HfF4 adsorbed on the β-Si3N4(0001) surface bearing 6.0 F and 6.0 NH groups per nm², 0.67 intact molecules per nm² by r²SCAN+rVV10 -> shortest adsorbate–surface Hf–F distance 2.31 angstrom, largest change in Hf–F bond distance upon adsorption 0.021 angstrom